Simulation summary

a-In-Zn-O (cation ratio In:Zn = 5:1), In atom (bonded to 5 O; 2.90 Å from the defect) at interstitial H (charge -1; as a hydroxyl; nearest metals Zn at 2.5 Å, In at 2.6 Å, In at 2.9 Å, In at 2.9 Å and In at 3.0 Å) by HSE06 on r²SCAN geometries (remark: such values missed their lab check, which had only other elements; a learned potential made the glass; it may ionize in a larger cell; metals trap two of the electrons, and in HSE06 such forms are almost never as stable as charge +1) → ¹¹⁵In NMR quadrupolar coupling parameter C_Q 134 MHz
a-In-Ga-O (cation ratio In:Ga = 2:1), In atom (bonded to 5 O at 2.07 to 2.33 Å), defect-free, melt-quenched sample 8 by r²SCAN with semicore states (remark: such values missed their lab check, which had only other elements; a learned potential made the glass) → ¹¹⁵In NMR quadrupolar coupling parameter C_Q 423 MHz